First-principles data

r²SCAN run on ordered PbHg0.5Zn1.5O3 [P3m1, trigonal] finished: ρ = 8.179 g/cm^3, average distance from each atom to its closest neighbor = 2.092 angstrom, lattice parameter a = 3.400 angstrom, unit-cell edge length c = 18.39 angstrom, average nearest-neighbor distance at the 4-coordinate Pb site = 2.380 angstrom
r²SCAN run on Pb2Te5 [C2/m, monoclinic] finished: ρ = 6.494 g/cm^3, average distance from each atom to its closest neighbor = 2.909 angstrom, lattice parameter a = 14.88 angstrom, b = 4.396 angstrom, unit-cell edge length c = 9.928 angstrom, β (conventional cell) = 124.0 degrees
r²SCAN run on ordered MgLaAgSi0.5Ge1.5 [C2, monoclinic] finished: ρ = 6.167 g/cm^3, average distance from each atom to its closest neighbor = 2.702 angstrom, lattice parameter a = 6.123 angstrom, b = 11.31 angstrom, unit-cell edge length c = 6.127 angstrom, β (conventional cell) = 90.21 degrees
r²SCAN run on ordered KBaAs0.5P0.5 [P-4m2, tetragonal] finished: ρ = 3.309 g/cm^3, average distance from each atom to its closest neighbor = 3.329 angstrom, average distance from P to its 8 nearest neighbors = 3.328 angstrom, average distance from As to its 8 nearest neighbors = 3.359 angstrom
r²SCAN run on Cd2BeTe3 [P3m1, trigonal] finished: ρ = 5.515 g/cm^3, average distance from each atom to its closest neighbor = 2.644 angstrom, lattice parameter a = 4.413 angstrom, unit-cell edge length c = 11.01 angstrom, average nearest-neighbor distance at the 4-coordinate Cd site = 2.794 angstrom
HSE run on BiCuLa2S5 [Ima2, orthorhombic] finished: ρ = 6.017 g/cm^3, average distance from each atom to its closest neighbor = 2.511 angstrom, lattice parameter a = 13.33 angstrom, b = 7.625 angstrom, unit-cell edge length c = 7.719 angstrom, average nearest-neighbor distance at the 4-coordinate Bi site = 2.669 angstrom
HSE run on ordered MgInI1.5Br0.5Cl [Fmmm, orthorhombic] finished: ρ = 4.196 g/cm^3, average distance from each atom to its closest neighbor = 2.860 angstrom, lattice parameter a = 9.637 angstrom, b = 11.24 angstrom, unit-cell edge length c = 11.83 angstrom, average distance from Br to its 2 nearest neighbors = 2.691 angstrom
r²SCAN run on MgTe2 [I4/mcm, tetragonal] finished: ρ = 5.573 g/cm^3, average distance from each atom to its closest neighbor = 2.914 angstrom, lattice parameter a = 6.662 angstrom, unit-cell edge length c = 7.506 angstrom, average nearest-neighbor distance at the 8-coordinate Mg site = 3.161 angstrom
r²SCAN run on ordered Hf0.5Ti1.5CAs [P3m1, trigonal] finished: ρ = 7.388 g/cm^3, average distance from each atom to its closest neighbor = 2.312 angstrom, lattice parameter a = 3.280 angstrom, unit-cell edge length c = 11.96 angstrom, average nearest-neighbor distance at the 3-coordinate Ti site = 2.205 angstrom
r²SCAN run on ScWN3 [Pmc21] finished: ρ = 7.563 g/cm^3, average distance from each atom to its closest neighbor = 1.910 angstrom, lattice parameter a = 3.472 angstrom, b = 5.811 angstrom, unit-cell edge length c = 5.894 angstrom, average nearest-neighbor distance at the 8-coordinate Sc site = 2.395 angstrom
HSE run on BiAlNaH [P6_3mc, hexagonal] finished: ρ = 4.566 g/cm^3, average distance from each atom to its closest neighbor = 2.170 angstrom, lattice parameter a = 4.397 angstrom, unit-cell edge length c = 11.29 angstrom, average nearest-neighbor distance at the 3-coordinate Bi site = 2.742 angstrom
r²SCAN run on SnGa2ZnAs4 [I-42m, tetragonal] finished: ρ = 5.391 g/cm^3, average distance from each atom to its closest neighbor = 2.474 angstrom, lattice parameter a = 5.761 angstrom, unit-cell edge length c = 11.57 angstrom, average nearest-neighbor distance at the 4-coordinate Ga site = 2.470 angstrom